According to r²SCAN, a (113) slab of orthorhombic V2TaP [Cmcm, #63] has a work function of 4.0 eV.
According to r²SCAN, a (10-13) slab of hexagonal TiScB4 [P6/mmm, #191] has a work function of 4.0 eV.